At the r2SCAN on r2SCAN+rVV10 geometries level, a surface Hf atom (bonded to 3 O and 4 F, and to O of the adsorbate; 2.2 Å below the adsorbate-free surface's top heavy atom) beside intact adsorbed W(CO)6 on fluorinated m-HfO2(-111) slab with 18.3 F atoms per nm² of surface (coverage 0.76 × 10¹⁴ cm⁻²) (remark: the surface is metastable, as it has a lower form; a bond of the surface opens) shows a Bader atomic charge q(Hf) in the electronic ground state of 2.72 e. At the DFT-r2SCAN level, Al_{La}–Hf_{La} in A-lanthana (charge +1, atom: Hf with 6 O at 2.10 to 2.19 Å, part of the defect) shows a ground-state q_Bader(Hf) of 2.60 e. At the r2SCAN on r2SCAN+rVV10 geometries level, a Hf atom (in C4H12HfN2; bonded to 2 N, and to 3 O of the surface) of the adsorbed product of the step Hf(NMe2)3* → Hf(NMe2)2* + NMe2* (earlier: Hf(NMe2)4 dissociates at its bond to NMe2) on clean amorphous InGaZnO4 surface (coverage 0.86 × 10¹⁴ cm⁻²) (remark: one small patch, and a learned potential made the glass; the product may have lower forms) shows a Bader atomic charge q(Hf) in the electronic ground state of 2.49 e, a net Bader charge of the core-ionized hafnium atom, core-hole charge included of 2.56 e and an adsorbate Bader electron gain in the core-hole state (overstates charge transfer) of 0.50. At the DFT-r2SCAN level, Al_{Si}–H_{i} in hafnon (hafnium silicate) (in the q = 0 charge state) shows a Bader atomic charge at a single Hf site (distance to defect centre: 3.6 Å) of 2.73 e, a Bader atomic charge at a single Hf site (distance to defect centre: 3.8 Å) of 2.73 e, a Bader atomic charge at a single Hf site (distance to defect centre: 4.4 Å) of 2.73 e and a Bader atomic charge at a single O site (distance to defect centre: 4.9 Å) of -1.47 e. At the r2SCAN on r2SCAN+rVV10 geometries level, a Hf atom (in Cl3Hf; bonded to 3 Cl, and to C of the surface) of the adsorbed product of the step C-H* + HfCl4 → C-HfCl3* + HCl on fully H-terminated diamond(111), one H per top-layer C (coverage 1.14 × 10¹⁴ cm⁻²) (remark: the product may have lower forms) shows a Bader atomic charge q(Hf) in the electronic ground state of 2.26 e. According to DFT-r2SCAN, an excess Hf atom in non-crystalline Si3N4 (charge +3 e, most stable site in each amorphous cell, cell-averaged) (remark: a learned potential made the glass; the guest binds to a flaw of the glass in some cells; charge or spin leaves the guest in some cells) has an electrons lost by Hf according to Bader charge analysis of 2.34 e and a N↑ − N↓ of 1 μB. According to r2SCAN on r2SCAN+rVV10 geometries, a Hf atom (in Cl4Hf; bonded to 4 Cl, and to 2 S of the surface) of reacted HfCl4 (turned into Cl4H2HfS (with H2S from the slab, on S and Zn)) on zinc-blende ZnS(110) surface with one H2S for every top-layer Zn, a third of them dissociated into SH and H (coverage 0.82 × 10¹⁴ cm⁻²) (remark: the surface is metastable, as it has a lower form; other products may be lower) has a Bader atomic charge q(Hf) in the electronic ground state of 2.35 e. At the r2SCAN on r2SCAN+rVV10 geometries level, a Hf atom (bonded to 4 N, and to O of the surface) of intact adsorbed Hf(NEtMe)4 on bare (111) surface of cubic bixbyite In2O3 (coverage 0.56 × 10¹⁴ cm⁻²) shows a Bader atomic charge q(Hf) in the electronic ground state of 2.40 e, a net Bader charge of the core-ionized hafnium atom, core-hole charge included of 2.38 e and an adsorbate Bader electron gain in the core-hole state (overstates charge transfer) of 0.24.